DFT results

## Ru4Zn2SnGe (P4/mmm), 3 + 3 superlattice
r2SCAN results
theoretical density: 10.60 g/cm^3
mean nearest-neighbor separation: 2.623 Å
lattice parameter along the a axis: 3.061 Å
cell length c: 36.42 Å
mean interatomic distance between germanium and its 8 nearest neighbouring atoms: 2.580 Å
mean interatomic distance between tin and its 8 nearest neighbouring atoms: 2.707 Å

## VSnSe2S2 (P-3m1, No. 164), 4 + 4 superlattice
PBE+D3(BJ) results
theoretical density: 5.186 g/cm^3
mean nearest-neighbor separation: 2.534 Å
lattice parameter along the a axis: 3.564 Å
cell length c: 22.81 Å
mean interatomic distance between sulfur and its 3 nearest neighbouring atoms: 2.492 Å
mean interatomic distance between selenium and its 3 nearest neighbouring atoms: 2.594 Å

## Li2CuSb (F-43m, No. 216)
PBE results
theoretical density: 5.175 g/cm^3
mean nearest-neighbor separation: 2.748 Å
lattice parameter along the a axis: 6.347 Å
mean interatomic distance between antimony and its 8 nearest neighbouring atoms: 2.748 Å

## Y2PtAuZn2 (P4mm), 1 + 1 superlattice
PBEsol results
theoretical density: 10.17 g/cm^3
mean nearest-neighbor separation: 2.825 Å
mean interatomic distance between platinum and its 14 nearest neighbouring atoms: 3.092 Å
mean interatomic distance between gold and its 14 nearest neighbouring atoms: 3.128 Å

## HfSeS (P3m1), 3 + 3 superlattice
PBE+D3(BJ) results
theoretical density: 7.013 g/cm^3
mean nearest-neighbor separation: 2.598 Å
lattice parameter along the a axis: 3.661 Å
cell length c: 17.72 Å
mean interatomic distance between selenium and its 3 nearest neighbouring atoms: 2.662 Å
mean interatomic distance between sulfur and its 3 nearest neighbouring atoms: 2.548 Å

## ordered YAlSi0.5Ge0.5 (Amm2, No. 38), 1 + 1 superlattice
PBE results
theoretical density: 4.583 g/cm^3
mean nearest-neighbor separation: 2.768 Å
lattice parameter along the a axis: 5.746 Å
lattice parameter b: 4.038 Å
cell length c: 10.38 Å
mean interatomic distance between silicon and its 9 nearest neighbouring atoms: 2.850 Å

## ordered K0.5Na0.5Ta0.5Nb0.5O3 (R3, No. 146), 2 + 2 superlattice
PBE results
theoretical density: 5.552 g/cm^3
mean nearest-neighbor separation: 2.082 Å
lattice parameter along the a axis: 5.669 Å
cell length c: 27.85 Å
mean interatomic distance between sodium and its 6 nearest neighbouring atoms: 2.690 Å
mean interatomic distance between potassium and its 6 nearest neighbouring atoms: 2.795 Å

## ordered Si0.5Ge0.5O2 (P-42_1m, No. 113), 2 + 2 superlattice
PBE results
theoretical density: 5.136 g/cm^3
mean nearest-neighbor separation: 1.803 Å
lattice parameter along the a axis: 4.358 Å
cell length c: 5.607 Å
mean interatomic distance between germanium and its 6 nearest neighbouring atoms: 1.901 Å
mean interatomic distance between silicon and its 6 nearest neighbouring atoms: 1.813 Å

## Mn2NiCuBiSb (Pmm2, No. 25), 1 + 1 superlattice
PBEsol results
theoretical density: 8.686 g/cm^3
mean nearest-neighbor separation: 2.565 Å
lattice parameter along the a axis: 4.219 Å
lattice parameter b: 4.228 Å
cell length c: 6.033 Å
mean interatomic distance between antimony and its 10 nearest neighbouring atoms: 2.821 Å

## Hf2TiSnC2O2 (Pm, No. 6), 1 + 1 superlattice
r2SCAN results
theoretical density: 7.996 g/cm^3
mean nearest-neighbor separation: 2.105 Å
lattice parameter along the a axis: 6.058 Å
lattice parameter b: 3.198 Å
cell length c: 6.335 Å
angle β between the conventional lattice vectors a and c: 101.2 degrees

## ordered K0.5Na0.5HO (Pm, No. 6)
PBEsol results
theoretical density: 2.021 g/cm^3
mean nearest-neighbor separation: 1.461 Å
lattice parameter along the a axis: 3.877 Å
lattice parameter b: 3.833 Å
cell length c: 5.528 Å
angle β between the conventional lattice vectors a and c: 106.0 degrees

## Sc2CdHgIn2C4 (P-4m2), 2 + 2 superlattice
PBE results
theoretical density: 6.445 g/cm^3
mean nearest-neighbor separation: 2.412 Å
lattice parameter along the a axis: 3.941 Å
cell length c: 22.58 Å
mean interatomic distance between cadmium and its 10 nearest neighbouring atoms: 2.664 Å
mean interatomic distance between mercury and its 10 nearest neighbouring atoms: 2.680 Å

## ordered Sn0.5Si0.25Ge0.25C (P-4m2, No. 115), 1 + 1 superlattice
PBEsol results
theoretical density: 6.009 g/cm^3
mean nearest-neighbor separation: 2.013 Å
lattice parameter along the a axis: 3.344 Å
cell length c: 9.541 Å
mean interatomic distance between silicon and its 4 nearest neighbouring atoms: 1.939 Å
mean interatomic distance between germanium and its 4 nearest neighbouring atoms: 1.999 Å

## ordered Sn0.25Ge0.25Si0.5O2 (Pm, No. 6), 1 + 1 superlattice
PBEsol results
theoretical density: 5.617 g/cm^3
mean nearest-neighbor separation: 1.832 Å
lattice parameter along the a axis: 4.356 Å
lattice parameter b: 2.867 Å
cell length c: 8.890 Å
angle β between the conventional lattice vectors a and c: 90.07 degrees

## LaScTaNbO8 (Cm, No. 8), 1 + 1 superlattice
PBEsol results
theoretical density: 6.116 g/cm^3
mean nearest-neighbor separation: 1.968 Å
lattice parameter along the a axis: 14.94 Å
lattice parameter b: 3.882 Å
cell length c: 5.497 Å
angle β between the conventional lattice vectors a and c: 94.20 degrees

## NaBiTeSe (P3m1, No. 156), 1 + 1 superlattice
PBE results
theoretical density: 4.819 g/cm^3
mean nearest-neighbor separation: 2.896 Å
lattice parameter along the a axis: 5.102 Å
cell length c: 6.704 Å
mean interatomic distance between tellurium and its 4 nearest neighbouring atoms: 2.934 Å
mean interatomic distance between selenium and its 4 nearest neighbouring atoms: 2.995 Å

## ordered MnSTe0.5Se0.5 (P2/m, No. 10), 2 + 2 superlattice
rev-vdW-DF2 results
theoretical density: 5.301 g/cm^3
mean nearest-neighbor separation: 2.398 Å
lattice parameter along the a axis: 5.968 Å
lattice parameter b: 3.383 Å
cell length c: 11.82 Å
angle β between the conventional lattice vectors a and c: 91.97 degrees

## ordered In0.5Al0.5N (P3m1, No. 156)
LDA results
theoretical density: 5.582 g/cm^3
mean nearest-neighbor separation: 1.940 Å
lattice parameter along the a axis: 3.283 Å
cell length c: 5.412 Å
mean interatomic distance between indium and its 4 nearest neighbouring atoms: 2.100 Å

## ZrSnO4 (P2_1/c, No. 14)
r2SCAN results
theoretical density: 6.044 g/cm^3
mean nearest-neighbor separation: 2.070 Å
lattice parameter along the a axis: 5.817 Å
lattice parameter b: 4.816 Å
cell length c: 5.793 Å
angle β between the conventional lattice vectors a and c: 111.9 degrees

## ordered In0.75Ga0.25Te0.5Se0.25S0.25 (P3m1, No. 156), 3 + 3 superlattice
r²SCAN+D3(BJ) results
theoretical density: 5.302 g/cm^3
mean nearest-neighbor separation: 2.657 Å
lattice parameter along the a axis: 4.067 Å
cell length c: 51.18 Å
mean interatomic distance between selenium and its 3 nearest neighbouring atoms: 2.596 Å
mean interatomic distance between sulfur and its 3 nearest neighbouring atoms: 2.549 Å

## SiGe (Pmma), 4 + 4 superlattice
PBEsol results
theoretical density: 3.927 g/cm^3
mean nearest-neighbor separation: 2.392 Å
lattice parameter along the a axis: 3.926 Å
lattice parameter b: 3.923 Å
cell length c: 11.06 Å
mean interatomic distance between silicon and its 4 nearest neighbouring atoms: 2.377 Å

## ScRu3C (Pm-3m, No. 221)
PBE results
theoretical density: 8.832 g/cm^3
mean nearest-neighbor separation: 2.207 Å
lattice parameter along the a axis: 4.076 Å
mean interatomic distance between scandium and its 12 nearest neighbouring atoms: 2.882 Å
experiment: a = 4.031 Å (filled Cu3Au type, slightly carbon-deficient ScRu3C1-x, in equilibrium with Ru and C)

## AlInPBr (Pm, No. 6), 2 + 2 superlattice
PBEsol results
theoretical density: 4.255 g/cm^3
mean nearest-neighbor separation: 2.508 Å
lattice parameter along the a axis: 4.623 Å
lattice parameter b: 3.964 Å
cell length c: 10.76 Å
angle β between the conventional lattice vectors a and c: 90.46 degrees

## ordered Ge0.5Sn0.25Si0.25O2 (P1, No. 1), 2 + 2 superlattice
PBEsol results
theoretical density: 3.712 g/cm^3
mean nearest-neighbor separation: 1.730 Å
lattice parameter along the a axis: 5.005 Å
lattice parameter b: 7.345 Å
cell length c: 10.22 Å
mean interatomic distance between silicon and its 4 nearest neighbouring atoms: 1.631 Å